{"compound": "MgCd₄S₂Se₃", "space_group": "No. 160", "method": "DFT-PBEsol", "lowest optical phonon at the zone centre (negative if imaginary) [cm⁻¹]": 24.69}
{"compound": "LaAu₅", "space_group": "No. 191", "method": "DFT-PBEsol", "elastic constant C33 [GPa]": 195.7, "elastic constant C44 [GPa]": 22.12, "Drude plasma energy (mean over directions) [eV]": 4.935, "Drude plasma energy (in the basal plane) [eV]": 3.672, "Drude plasma energy (along c) [eV]": 6.788, "resistivity times mean free path, ρλ (mean over directions) [10⁻¹⁶ Ω m²]": 15.63}
{"compound": "RhIn₆", "space_group": "No. 123", "method": "SevenNet-0 (machine-learned potential)", "remark": "doubtful: it relaxed to a cell whose proportions differ from the given one's by over 8%", "volume [Å³/atom]": 25.2}
{"compound": "Cs₃RbSr₂Ca₂As₄", "space_group": "No. 42", "method": "r2SCAN+D3(BJ)", "mean electronic relative permittivity": 5.416, "long-wavelength refractive index (mean over directions)": 2.327}
{"compound": "Zr₃IrZnNiAl₃", "space_group": "No. 174", "method": "DFT-PBEsol", "remark": "without LO-TO splitting", "top optical phonon [cm-1]": 349}
{"compound": "MgCd5ZnTe7", "space_group": "R3m", "method": "DFT-PBEsol", "volume [Å³/atom]": 33.1}
{"compound": "CdSnPAs", "space_group": "I212121", "system": "+2% biaxial strain in the (100) plane", "method": "N12", "energy relative to the unstrained cell [meV/atom]": 4.715, "mean in-plane stress, positive in tension [GPa]": 1.470}
{"compound": "MgTi₂O₄", "space_group": "No. 227", "system": "[001] axis strained uniaxially by +2%", "method": "DFT (LDA)", "calculated band gap [eV]": 0.00}
{"compound": "BAl4As4Sb", "space_group": "I-4m2", "system": "+1.5% shear strain between [100] and [001]", "method": "DFT-HSE06", "mean distance to the nearest neighbour [Å]": 2.395, "shortest distance from B to its first shell of neighbours [Å]": 2.245, "longest distance from B to its first shell of neighbours [Å]": 2.273}
{"compound": "CsBr", "space_group": "No. 194", "system": "initially wurtzite", "method": "DFT-PBEsol", "shear modulus (Hill average) [GPa]": 2.33, "Young's modulus (Hill average) [GPa]": 6.47, "energy relative to the CsCl type structure [meV/atom]": 40.64, "Poisson's ratio (Hill average)": 0.387, "measured": "CsBr (CsCl structure, Pm-3m): Young's modulus = 22.39 GPa (polycrystal, 298 K, Voigt-Reuss-Hill average of single-crystal constants, from single-crystal elastic constants); CsBr (cubic, Pm-3m): shear modulus = 8.8 GPa (293 K, polycrystal average from single-crystal data), Poisson's ratio = 0.26 (polycrystal, 293 K)"}
{"compound": "ZrWCoSi₂", "space_group": "No. 119", "system": "(110) in-plane biaxial strain of +3%", "method": "SevenNet-l3i5 (machine-learned potential)", "volume [Å³/atom]": 16.0}
{"compound": "Y2In2S", "space_group": "R-3m", "method": "PET-MAD-S 1.6 (machine-learned potential)", "remark": "without LO-TO splitting", "top optical phonon [cm-1]": 316}
{"compound": "SrCuSn₃", "space_group": "No. 107", "method": "DFT-r2SCAN", "energy of formation [eV/atom]": -0.34}
{"compound": "FrPtF₆", "space_group": "No. 166", "system": "(0001) in-plane biaxial strain of -1%", "method": "HSE03", "remark": "doubtful: the cell isn't fully relaxed", "volume [Å³/atom]": 20.4}
{"compound": "RbNaIn2Br4", "space_group": "P2/m", "method": "DFT-HSE06", "calculated smallest direct gap [eV]": 3.072, "shear modulus (Hill average) [GPa]": 6.61, "Young's modulus (Hill average) [GPa]": 17.40, "Poisson's ratio (Hill average)": 0.317, "longitudinal speed of sound in a polycrystal [km/s]": 2.568, "transverse speed of sound in a polycrystal [km/s]": 1.330}
{"compound": "HfCuZn₄", "space_group": "No. 191", "system": "lattice parameters set to HfPdZn₄ values", "method": "DFT-HSE06", "density of states within about 0.2 eV of the Fermi level [states/eV per atom]": 0.343}